Nb3CN2 (010) (space group P2_1), 15.6 Å slab by r2SCAN meta-GGA → avg. NN distance rNN 2.178 Å, vertical distance between the film's topmost and bottommost nuclei 14.29 Å, shortest nearest-neighbor distance 2.111 Å
CsIF6 (space group R-3), (11-20) surface, 8.1 Å film by r2SCAN meta-GGA → avg. NN distance rNN 2.094 Å, vertical distance between the film's topmost and bottommost nuclei 6.602 Å, shortest nearest-neighbor distance 1.900 Å
Cs2GeI4 (space group I4/mmm), (100) surface, 5.8 Å film by HSE06 hybrid DFT → avg. NN distance rNN 3.162 Å, vertical distance between the film's topmost and bottommost nuclei 3.490 Å, shortest nearest-neighbor distance 2.785 Å
Ga2Pd2PtRh, thin (110)-oriented layer, ~7 Å thick, indexed on the ordered crystal's axes, outermost Ga replaced by Al by DFT (PBEsol) → avg. NN distance rNN 2.454 Å, vertical distance between the top and bottom atoms 5.810 Å, distance from a substituted site to the nearest host atom in the film 2.428 Å
TaSi2C3 (100) (space group I-4m2), 9.5 Å slab by r2SCAN meta-GGA → avg. NN distance rNN 1.896 Å, vertical distance between the film's topmost and bottommost nuclei 8.320 Å, shortest nearest-neighbor distance 1.787 Å
MoTiHf2Si2 (010) (space group P2_1/m), 10.5 Å slab by r2SCAN meta-GGA → avg. NN distance rNN 2.592 Å, vertical distance between the film's topmost and bottommost nuclei 9.076 Å, shortest nearest-neighbor distance 2.495 Å
ScHf2Rh4Zn (space group R-3m), (10-10) surface, 6.4 Å film by r2SCAN meta-GGA → avg. NN distance rNN 2.592 Å, vertical distance between the film's topmost and bottommost nuclei 5.312 Å, shortest nearest-neighbor distance 2.500 Å
Al3V5 (100) (space group I-4m2), 7.4 Å slab by r2SCAN meta-GGA → avg. NN distance rNN 2.567 Å, vertical distance between the film's topmost and bottommost nuclei 5.934 Å, shortest nearest-neighbor distance 2.449 Å
AlFe3 (100) (space group I4/mmm), 6.0 Å slab by DFT (PBEsol) → avg. NN distance rNN 2.407 Å, vertical distance between the film's topmost and bottommost nuclei 4.206 Å, shortest nearest-neighbor distance 2.359 Å
SnAuBa, thin (100)-oriented layer, ~10 Å thick, indexed on the ordered crystal's axes, outermost Sn replaced by Ge by DFT (PBEsol) → avg. NN distance rNN 2.840 Å, vertical distance between the top and bottom atoms 7.445 Å, distance from a substituted site to the nearest host atom in the film 2.555 Å
WO2 (space group Fm-3m), (111) surface, 14.1 Å film by r2SCAN meta-GGA → avg. NN distance rNN 2.085 Å, vertical distance between the film's topmost and bottommost nuclei 12.60 Å, shortest nearest-neighbor distance 2.022 Å
Ni2PdCo3 (110) (space group P4/mmm), 7.1 Å slab by r2SCAN meta-GGA → avg. NN distance rNN 2.443 Å, vertical distance between the film's topmost and bottommost nuclei 5.889 Å, shortest nearest-neighbor distance 2.388 Å
Ru2IrSi3 (space group P4/mmm), (110) surface, 4.2 Å film by r2SCAN meta-GGA → avg. NN distance rNN 2.455 Å, vertical distance between the film's topmost and bottommost nuclei 2.057 Å, shortest nearest-neighbor distance 2.436 Å
LaRuSn, (001) film, about 10 Å thick (on the ordered crystal's own axes), with Lu for the outermost La by DFT (PBEsol) → avg. NN distance rNN 2.555 Å, vertical distance between the top and bottom atoms 7.507 Å, distance from a substituted site to the nearest host atom in the film 2.551 Å
Ca2YAg (space group P4mm), (110) surface, 10.3 Å film by r2SCAN meta-GGA → avg. NN distance rNN 3.198 Å, vertical distance between the film's topmost and bottommost nuclei 8.052 Å, shortest nearest-neighbor distance 2.940 Å
RhIr2 (10-11) (space group P-3m1), 11.0 Å slab by r2SCAN meta-GGA → avg. NN distance rNN 2.637 Å, vertical distance between the film's topmost and bottommost nuclei 9.960 Å, shortest nearest-neighbor distance 2.593 Å
Pd4Cu5 (space group I4/mmm), (110) surface, 5.7 Å film by r2SCAN meta-GGA → avg. NN distance rNN 2.584 Å, vertical distance between the film's topmost and bottommost nuclei 3.986 Å, shortest nearest-neighbor distance 2.559 Å
Hg2Zn3SeTe4 (space group R3m), (11-20) surface, 8.7 Å film by HSE06 hybrid DFT → avg. NN distance rNN 2.596 Å, vertical distance between the film's topmost and bottommost nuclei 7.599 Å, shortest nearest-neighbor distance 2.408 Å
AlY2 (010) (space group Pnma), 7.6 Å slab by r2SCAN meta-GGA → avg. NN distance rNN 3.108 Å, vertical distance between the film's topmost and bottommost nuclei 5.393 Å, shortest nearest-neighbor distance 2.989 Å
TiRb2F5 (010) (space group Immm), 15.8 Å slab by r2SCAN meta-GGA → avg. NN distance rNN 2.146 Å, vertical distance between the film's topmost and bottommost nuclei 14.81 Å, shortest nearest-neighbor distance 1.884 Å
NiMoB2 (010) (space group P2_1/m), 9.1 Å slab by r2SCAN meta-GGA → avg. NN distance rNN 1.950 Å, vertical distance between the film's topmost and bottommost nuclei 7.739 Å, shortest nearest-neighbor distance 1.699 Å
SnSi3C2Ge2 (110) (space group Fmm2), 7.4 Å slab by r2SCAN meta-GGA → avg. NN distance rNN 2.038 Å, vertical distance between the film's topmost and bottommost nuclei 7.410 Å, shortest nearest-neighbor distance 1.788 Å
MnCaCsCl6 (100) (space group C2), 13.8 Å slab by HSE06 hybrid DFT → avg. NN distance rNN 2.506 Å, vertical distance between the film's topmost and bottommost nuclei 13.43 Å, shortest nearest-neighbor distance 2.214 Å
La3Ni2Si3 (space group Cmcm), (001) surface, 7.6 Å film by r2SCAN meta-GGA → avg. NN distance rNN 2.611 Å, vertical distance between the film's topmost and bottommost nuclei 5.752 Å, shortest nearest-neighbor distance 2.348 Å
Au4HfSc (010) (space group C2/m), 3.5 Å slab by r2SCAN meta-GGA → avg. NN distance rNN 2.706 Å, vertical distance between the film's topmost and bottommost nuclei 2.577 Å, shortest nearest-neighbor distance 2.691 Å
TiIrAu, (100) film, about 13 Å thick (on the ordered crystal's own axes), with Cu for the outermost Au by DFT (PBEsol) → avg. NN distance rNN 2.589 Å, vertical distance between the top and bottom atoms 11.30 Å, distance from a substituted site to the nearest host atom in the film 2.611 Å
V2SrO6 (110) (space group C2/m), 6.7 Å slab by r2SCAN meta-GGA → avg. NN distance rNN 1.768 Å, vertical distance between the film's topmost and bottommost nuclei 5.191 Å, shortest nearest-neighbor distance 1.618 Å
Ir5Mo (110) (space group C2/m), 10.4 Å slab by r2SCAN meta-GGA → avg. NN distance rNN 2.632 Å, vertical distance between the film's topmost and bottommost nuclei 9.075 Å, shortest nearest-neighbor distance 2.587 Å
NdCoSb2 (space group P4/nmm), (100) surface, 4.3 Å film by DFT (PBEsol) → avg. NN distance rNN 2.618 Å, vertical distance between the film's topmost and bottommost nuclei 3.251 Å, shortest nearest-neighbor distance 2.504 Å
Fe4CoAl, (110) film, about 8 Å thick, with Ga for the outermost Al by DFT (PBEsol) → avg. NN distance rNN 2.385 Å, vertical distance between the top and bottom atoms 6.678 Å, distance from a substituted site to the nearest host atom in the film 2.483 Å
Al2Pt4LaMg (11-20) (space group R-3m), 6.4 Å slab by r2SCAN meta-GGA → avg. NN distance rNN 2.597 Å, vertical distance between the film's topmost and bottommost nuclei 5.145 Å, shortest nearest-neighbor distance 2.478 Å
AuBa2O4 (001) (space group I4/mmm), 6.4 Å slab by r2SCAN meta-GGA → avg. NN distance rNN 2.277 Å, vertical distance between the film's topmost and bottommost nuclei 4.091 Å, shortest nearest-neighbor distance 2.045 Å